| formula | case | theory | remark | co-adsorption energy of the two reactant molecules (negative if bound) [eV] | E(separated products) − E(separated reactants) [eV] | reaction energy ΔEr (free reactants to adsorbed products, desorption excluded) [eV] | desorption energy E_des of both gas-phase products [eV] |
|---|---|---|---|---|---|---|---|
| α-quartz SiO2(10-10) with 7.6 vicinal silanols per nm² | etch step (*O)3Si(OH) + HF(g) + HF(g) → (*O)3SiF + HF(g) + H2O(g) (HF replacing OH, with a second HF as the proton's relay), 1.31 nm² cell | rev-vdW-DF2//r²SCAN+rVV10 | not checked against measurements | -1.10 | 0.08 | -0.90 | 0.98 |